Computed values

When Cu2SiO4 [I41/amd] is calculated with SevenNet-0 (machine-learned potential), the ΔE$_{f}$ is -1.4 eV/atom.